Calculated properties

When a shorted capacitor of polar (Pca21) Hf0.5Zr0.5O2 (001) between RuAl(110) electrodes (8 cation planes thick, ordered alloy, CsCl-type RuAl strained to fit the film, abrupt single-domain model, polarization counted from cubic fluorite, with 1 O added for each outermost cation at its top interface, polarized toward the top interface, planes counted from the interface that the polarization points away from) is calculated with r2SCAN+rVV10 (remark: not checked against measurements), the layer-resolved out-of-plane cation–anion polar shift (cation layer 8) is 0.20 Å.